Calculated properties

r²SCAN run on Na2Ca3B5O8(SO4)2(OH)2Cl (space group C2/c) finished: rms displacement along one axis at 298 K (Na) = 0.141 Å, rms displacement along one axis at 298 K (Ca) = 0.091 Å, rms displacement along one axis at 298 K (H) = 0.165 Å, rms displacement along one axis at 298 K (B) = 0.077 Å, rms displacement along one axis at 298 K (S) = 0.084 Å, rms displacement along one axis at 298 K (Cl) = 0.126 Å
HSE06+SOC run on α-aluminium fluoride, electron carriers finished: Seebeck coefficient at 900 K (doping 1e+18 per cm³) = -558 μV/K, Seebeck coefficient at 900 K (doping 1e+19 per cm³) = -361 μV/K, Seebeck coefficient at 900 K (doping 1e+20 per cm³) = -175 μV/K